a-InGaZnO4 (cooling rate 270 K/ps), O atom (neighbours Ga at 1.85 Å (which has 4 O), Ga at 1.95 Å (5 O), Zn at 2.10 Å (4 O), In at 2.24 Å (5 O); 2.92 Å from the defect) at an O vacancy (charge +2; the missing O was bonded to 2 In and 1 Ga; nearest metals In at 2.6 Å, In at 2.6 Å, Zn at 2.8 Å, In at 2.9 Å and Ga at 3.1 Å) by r2SCAN with a full core hole (remark: such values missed their lab check; a learned potential made the glass) -> O K-edge XANES onset shift (same atom, with defect minus without) 0.40 eV, shift in the center of gravity of the O K-edge absorption relative to the same atom without the defect 0.47 eV